According to r²SCAN+U, CaPuP2O8 (C2/m, monoclinic) has a first-neighbor distance r(P–O) of 1.49 angstrom, a first-neighbor distance r(Pu–O) of 2.22 angstrom and a first-neighbor distance r(Ca–O) of 2.31 angstrom.

According to r2SCAN, YAu4Al8Si (I4/mmm) has a first-neighbor distance r(Au–Si) of 2.42 angstrom, a first-neighbor distance r(Au–Al) of 2.57 angstrom and a first-neighbor distance r(Y–Si) of 3.22 angstrom.

At the r²SCAN+U level, Pb2MnHF10 (P-1, triclinic) shows a first-neighbor distance r(H–F) of 1.13 angstrom, a first-neighbor distance r(Mn–F) of 1.80 angstrom and a first-neighbor distance r(Pb–F) of 2.34 angstrom.

At the r2SCAN level, Co5La2B4 (C2/m, monoclinic) shows a B–B nearest-neighbor distance of 1.71 angstrom, a first-neighbor distance r(Co–B) of 2.02 angstrom and a first-neighbor distance r(La–B) of 2.86 angstrom.

At the r²SCAN+rVV10 level, InLiK2As2 (Cmce, orthorhombic) shows a first-neighbor distance r(In–As) of 2.70 angstrom, a first-neighbor distance r(Li–As) of 2.75 angstrom and a first-neighbor distance r(K–As) of 3.36 angstrom.

According to r2SCAN, AlAuSc4C2 (P-6m2, hexagonal) has a first-neighbor distance r(Sc–C) of 2.26 angstrom, a first-neighbor distance r(Sc–Au) of 2.92 angstrom and a first-neighbor distance r(Sc–Al) of 3.11 angstrom.

According to r²SCAN+U+rVV10, FeLiRbBr4 (I-4, tetragonal) has a first-neighbor distance r(Fe–Br) of 2.48 angstrom, a first-neighbor distance r(Li–Br) of 2.49 angstrom and a first-neighbor distance r(Rb–Br) of 3.35 angstrom.

According to r2SCAN, HfY3Na3S8 (R-3m, rhombohedral) has a first-neighbor distance r(Hf–S) of 2.58 angstrom, a first-neighbor distance r(Y–S) of 2.73 angstrom and a first-neighbor distance r(Na–S) of 2.89 angstrom.

At the r2SCAN level, Al2O3 (C2/c, monoclinic) shows a first-neighbor distance r(Al–O) of 1.76 angstrom.

According to r2SCAN, Zn3Sr (Pnma, orthorhombic) has a Zn–Zn nearest-neighbor distance of 2.52 angstrom and a first-neighbor distance r(Sr–Zn) of 3.19 angstrom.

According to r2SCAN, Pt2PdLa2Ca2 (C2/m, monoclinic) has a first-neighbor distance r(La–Pd) of 2.94 angstrom, a first-neighbor distance r(Ca–Pd) of 2.97 angstrom and a Pt–Pt nearest-neighbor distance of 2.97 angstrom.

According to r2SCAN, Tb2SmPmN4 (P2/m, monoclinic) has a first-neighbor distance r(Tb–N) of 2.48 angstrom, a first-neighbor distance r(Sm–N) of 2.52 angstrom and a first-neighbor distance r(Pm–N) of 2.53 angstrom.

According to r2SCAN, Rh3Ni3Mn2 (Pmmm, orthorhombic) has a first-neighbor distance r(Mn–Ni) of 2.56 angstrom, a first-neighbor distance r(Mn–Rh) of 2.56 angstrom, a Ni–Ni nearest-neighbor distance of 2.58 angstrom and a first-neighbor distance r(Ni–Rh) of 2.58 angstrom.

At the r2SCAN level, Sn2PdBaSi (I4mm, tetragonal) shows a first-neighbor distance r(Pd–Si) of 2.41 angstrom, a first-neighbor distance r(Pd–Sn) of 2.73 angstrom and a first-neighbor distance r(Ba–Si) of 3.50 angstrom.

According to r²SCAN+rVV10, Tl4SeS2 (Cmcm, orthorhombic) has a first-neighbor distance r(Tl–S) of 2.56 angstrom and a first-neighbor distance r(Tl–Se) of 2.71 angstrom.

At the r2SCAN level, W3V2Nb3 (Immm, orthorhombic) shows a first-neighbor distance r(V–W) of 2.58 angstrom, a first-neighbor distance r(Nb–V) of 2.71 angstrom and a first-neighbor distance r(Nb–W) of 2.78 angstrom.